1. EuBCO (Ba₂EuCu₃O₇): r²SCAN calculated band gap 0.0 eV
2. LiBeN (P6₃mc): r2SCAN+rVV10 calculated band gap 2.4 eV
3. Rb₂MgI₄ (I4/mmm): HSEsol calculated band gap 3.6 eV
4. Na5Tl2Cl7 (Cmmm): r2SCAN+rVV10 calculated band gap 2.6 eV
5. CsBaBr₃ (R3̄): HSEsol calculated band gap 5.7 eV
6. LiAlO₂ (I4̄2d): HSE06 calculated band gap 7.0 eV
7. Bi4CuCoO8 (P4/n): r2SCAN+U calculated band gap 1.3 eV
8. Cs₂FeCrS₄ (C2): r²SCAN calculated band gap 0.7 eV
9. ordered Hf₀.₅Ti₀.₅O₂ (Pnc2), NM calculation: HSE06 calculated band gap 4.9 eV; vs observed: Hf0.5Ti0.5O2 (orthorhombic, Pbcn): optical gap = 3.42 eV (film, as deposited, indirect allowed transition, XPS Hf:Ti 0.48:0.52, optical absorption)
10. K₃Sc₂Sb₃ (C2/m): r²SCAN calculated band gap 0.5 eV
11. Tl₄Ge₃Te₈ (C2): HSE06 calculated band gap 0.5 eV
12. Ag2Se (Pnma): HSE06 calculated band gap 0.3 eV; vs observed: Ag2Se (P212121): band gap = 0.08 eV (293 K)